Calculations on LaRu in P63/mmc with HSE06 (remark: doubtful: it includes the strain energy of another functional's geometry) yield an E_f of -0.28 eV atom⁻¹. Calculations on rubidium tin trichloride in Amm2 with PBEsol yield an E_f of -1.45 eV atom⁻¹. Calculations on the Au-Cu compound Au₄Cu₃ in I4/mmm with PET-OMat-S (machine-learned potential) yield an E_f of -0.04 eV atom⁻¹. Calculations on Ba₆Zn₆Ge₃SnSi₂ in P6̄2m with SOGGA (remark: doubtful: it includes the strain energy of another functional's geometry) yield an E_f of -0.45 eV atom⁻¹.